Formula	Symmetry	Case	Functional	Result
HgLiCsSe2	Cmme, #67	-	B1WC	computed widest gap near the Fermi level 3.005 eV; computed gap between filled and empty levels 3.005 eV
Zn3Be2Se5	R3m, #160	neutral V(Se) center (site 4 of 5), 40-atom cell, from the pure elements	MACE-MPA-0 (machine-learned potential)	defect formation energy 4.72 eV
Pt5Ge2	C2/c	(100) surface, 10.7 Å film	DFT-HSE06	work function 5.00 eV
GaPd8Te2	P-1, #2	-	DFT-r2SCAN	density of states within about 0.4 eV of the Fermi level 0.398 states/eV per atom
HgGeSb2	I-42d, #122	-	DFT-PBEsol	density of states within about 0.2 eV of the Fermi level 0.076 states/eV per atom
CuLi4Cl5	R3m, #160	neutral V(Cl) center (site 4 of 5), 40-atom cell	SCAN	net spin moment of the cell 1 μB; largest spin moment on one atom 0.031 μB
ordered Cd0.4Hg0.2Zn0.4S	Cm, #8	-	SevenNet-0 (machine-learned potential)	bulk modulus 57 GPa
Sn2In3Ag2	C2/m, #12	(100) surface plane, 8.3 Å film	DFT-HSE06	computed band gap 0.00 eV